Computed values

| Compound | Space group | Method | Result |
|---|---|---|---|
| AlPdCaSi$_{2}$ | I-4m2 | r2SCAN+SOC | formation energy -0.66 eV per atom |
| ZrYN$_{2}$ | R-3m | rev-vdW-DF2 | formation energy -2.04 eV per atom |
| SnSrSSe | P4/mmm | PBEsol | volume 26.7 Å³ per atom |
| silver metaborate | C2/m | PBEsol | volume 12.3 Å³ per atom |